DFT results

beryllium mercury oxide (BeHg2O3) (Imm2)
functional: PBE0
calculated band gap: 1.12 eV

orthorhombic CsPbBr3, uniaxial [100] strain of -2.4%
functional: r²SCAN
longest distance from Pb to its first shell of neighbours: 3.246 Å
mean transverse strain: 0.801 %

Ta-Ru compound TaRu2 (Cmmm)
functional: HSE06
calculated band gap: 0.00 eV

Hf-Ta-Nb-Cu compound HfTaNbCu (F-43m)
functional: PBEsol
lowest optical phonon at the zone centre (negative if imaginary): 135.7 cm⁻¹
electron-phonon coupling constant λ: 0.467
electrons' mean free path at 300 K: 4.194 nm

Hf2ZrSSe5 (P3m1)
functional: HSE06+D3(BJ)
calculated band gap: 0.77 eV

MgGeP2 (I-42d)
functional: PBEsol
remark: doubtful
mean electronic relative permittivity: 9.734
long-wavelength refractive index (mean over directions): 3.120

Fe3Co4Ge (P4/mmm), at 8 GPa
functional: HSE06
volume: 11.3 Å³ per atom

LaMnSbO6 (P312), -3% (10-10) biaxial strain, out-of-plane dimension fixed
functional: r²SCAN
net magnetic moment: 0.33 μB per atom

Al-In compound Al2In (C2/m)
functional: HSE06
remark: without LO-TO splitting
highest zone-center phonon frequency: 280 cm⁻¹

magnesium molybdenum oxide (MgMo2O4) (Fd-3m), at p = 3 GPa
functional: r2SCAN+SOC
calculated band gap: 0.00 eV

vanadium gallium germanide (V4GaGe) (P4/mmm), (001)-plane biaxial strain: +2%
functional: r²SCAN
density of states within about 0.2 eV of the Fermi level: 0.783 states/eV per atom
energy relative to the unstrained cell: 11.32 meV/atom
mean in-plane stress, positive in tension: 6.218 GPa

magnesium cadmium oxide (MgCd2O3) (P-3m1), +1.5% (0001) biaxial strain, out-of-plane dimension fixed
functional: r²SCAN
calculated band gap: 1.09 eV

NaLi2AgI4 (I-42m)
functional: HSE06
calculated smallest direct gap: 4.234 eV

Ag2HgGeSSe3 (Cm), (001)-plane biaxial strain: -0.5%
functional: r²SCAN
energy relative to the unstrained cell: 0.179 meV/atom
mean in-plane stress, positive in tension: -0.222 GPa

Ta-Ir-Cu compound TaIrCu (Cmcm)
functional: HSEsol+SOC
volume: 14.8 Å³ per atom

PdTeSe (Pmn2_1)
functional: LDA
formation energy: -0.30 eV per atom